Computed values

compound, functional, remark, work of separation [J/m^2]
the (30-31)[1-210] symmetric tilt grain boundary in hcp Ru, DFT (r2SCAN), not checked against measurements; a lower structure may exist; may depend on the cell's size, 4.86
the Σ65 (11 3 0)[001] symmetric tilt grain boundary in bcc Mo, RPBE, not checked against measurements, 3.98